compound	symmetry	method	formation energy per atom [eV atom⁻¹]
Sb4Te3	R-3m	PET-OMat-S (machine-learned potential)	-0.08